Calculated properties

formula  symmetry  case  method  p-type Seebeck coefficient S (p = 10²¹ cm⁻³, T = 600 K, τ⁻¹ ∝ DOS) [μV/K]
tetragonal copper(I) chloride  I4₁/amd  temperature: 600, doping: 21  scattering in proportion to the density of states in r²SCAN with spin-orbit coupling  221